Simulation summary

Al4P3As (Cm) (-1.2% uniaxial strain along [010]) was studied in r2SCAN meta-GGA, where its hole conductivity effective mass (directional harmonic mean) equals 0.340 mₑ, its energy difference ΔE with respect to the unstrained lattice equals 1.289 meV per atom and its uniaxial stress (tension positive) equals -1.636 GPa.